DFT results

We ran r²SCAN on Ag at the coincidence interface of Cu(111) with Ta-terminated trigonal Ta2N(0001) (substituting on the most compressed Cu site, one solute atom per 0.72 nm², matched at 13:9 surface cells, rotated by 13.9°, Ta2N strained by -1.2% and -1.2%) (remark: not checked against measurements; an idealized interface, with no sites tried inside the Ta2N) and found that its impurity segregation energy with respect to the substitutional position in bulk Cu (negative = attractive) is 0.54 eV.
When Co segregated to the coincidence interface between Cu(111) and Ti(0001) (substituting on the most compressed Cu site, one solute atom per 0.66 nm², matched at 4:3 surface cells, rotated by 30°, Ti strained by -0.6% and -0.6%) is calculated with r²SCAN (remark: not checked against measurements; an idealized interface, with no sites tried inside the Ti), the impurity segregation energy with respect to the substitutional position in bulk Cu (negative = attractive) is 0.02 eV.
When sigma-5 (210)[001] symmetric tilt grain boundary in fcc Cu with S impurity (on the most open Cu site of the GB, 1 solute/0.86 nm²) is calculated with r²SCAN (remark: this method missed its lab check), the impurity segregation energy with respect to the substitutional position in bulk Cu (negative = attractive) is -0.43 eV.
We ran r²SCAN on cobalt segregated at the Cu(001)∥TiN(001) coincidence interface (most open Cu site, solute density 1/0.83 nm⁻², coincidence cell 13:9, twist 33.7°, ε(TiN) = 1.5%, 1.5%) (remark: not checked against measurements; an idealized interface, with no sites tried inside the TiN) and found that its impurity segregation energy with respect to the substitutional position in bulk Cu (negative = attractive) is -0.08 eV.
We ran GGA-PBEsol on tin at the coincidence-lattice interface of copper (111) with the tantalum-terminated (0001) face of WC-type TaN (solute coverage 1 atom per 0.66 nm², 4:3 coincidence cell, 30° rotation, TaN strained -0.6% and -0.6%) (remark: not checked against measurements; an idealized interface, with no sites tried inside the TaN) and found that its ΔE_seg for the most stable segregation site, bulk Cu substitutional reference (negative = attractive) is -0.07 eV.
When interfacial Sn at coincident Cu(111)/w-AlN(000-1) (N-terminated) (substitutional on Cu (0.8 Å from the interface plane, one solute per 0.72 nm²), 13:9 commensurate cells, misorientation 13.9°, AlN strains -2.2% and -2.2%) is calculated with r²SCAN (remark: not checked against measurements; an idealized interface, with no sites tried inside the AlN), the impurity segregation energy with respect to the substitutional position in bulk Cu (negative = attractive) is -0.23 eV.
When Ta at the Cu(111)/β-Si3N4(0001) coincidence interface (substitutional on Cu (0.2 Å from the interface plane, one solute per 0.50 nm²), 9:1 commensurate cells, misorientation 0°, Si3N4 strains -0.3% and -0.3%) is calculated with r²SCAN (remark: not checked against measurements; an idealized interface, with no sites tried inside the Si3N4), the impurity segregation energy with respect to the substitutional position in bulk Cu (negative = attractive) is -0.46 eV.
We ran rev-vdW-DF2 on Mn at the coherent interface of Cu(111) with two sheets of h-BN (one solute atom per 0.66 nm², matched at 1:1 surface cells, rotated by 0°, BN strained by 0.7% and 0.7%) (remark: not checked against measurements; an idealized interface, with no sites tried inside the BN) and found that its ΔE_seg for the most stable segregation site, bulk Cu substitutional reference (negative = attractive) is 0.09 eV.
We ran r²SCAN on Cl at the coincidence interface of Cu(111) with Al-terminated α-Al2O3(0001) (substituting for Cu 0.3 Å from the interface plane, one solute atom per 0.72 nm², matched at 13:4 surface cells, rotated by 13.9°, Al2O3 strained by -4.2% and -4.2%) (remark: not checked against measurements; an idealized interface, with no sites tried inside the Al2O3; the cell's two interfaces act on each other across the thin layer) and found that its impurity segregation energy with respect to the substitutional position in bulk Cu (negative = attractive) is -1.42 eV.
We ran r²SCAN on Ta at the coincidence interface of Cu(111) with bcc Ta(110) (substituting on the most compressed Cu site, one solute atom per 0.78 nm², matched at 14:10 surface cells, rotated by 10.2°, Ta strained by 3.1% and -2.7%) (remark: not checked against measurements; an idealized interface, with no sites tried inside the Ta) and found that its impurity segregation energy with respect to the substitutional position in bulk Cu (negative = attractive) is -0.10 eV.
We ran r²SCAN on F at the coincidence interface of Cu(111) with Ru(0001) (substituting on the most open Cu site, one solute atom per 0.72 nm², matched at 13:12 surface cells, rotated by 16.1°, Ru strained by -2.7% and -2.7%) (remark: not checked against measurements; an idealized interface, with no sites tried inside the Ru) and found that its impurity segregation energy with respect to the substitutional position in bulk Cu (negative = attractive) is -0.54 eV.
We ran rev-vdW-DF2 on Ru at the coincidence interface of Cu(111) with two sheets of graphene (one solute atom per 0.66 nm², matched at 12:13 surface cells, rotated by 16.1°, graphene strained by -1.5% and -1.5%) (remark: not checked against measurements; an idealized interface, with no sites tried inside the graphene) and found that its ΔE_seg for the most stable segregation site, bulk Cu substitutional reference (negative = attractive) is 0.14 eV.